rev-vdW-DF2 predicts that interstitial boron just below the molybdenum (111) surface (1.9 B atoms/nm², most stable site 2.15 to 4.3 Å deep) has a perpendicular height of boron measured from the outermost atoms of the clean surface of -4.23 Å, a minimum B–Mo interatomic distance of 2.00 Å and an AIM atomic charge q_B of -0.91 e. rev-vdW-DF2 predicts that atomic B on the Si-terminated ZrSi2(021) surface (axes c < a < b, 1.6 B atoms/nm², most stable site) has a perpendicular height of boron measured from the outermost atoms of the clean surface of 0.22 Å, a minimum B–Si interatomic distance of 1.90 Å, a minimum B–Zr interatomic distance of 2.43 Å and an AIM atomic charge q_B of -1.65 e.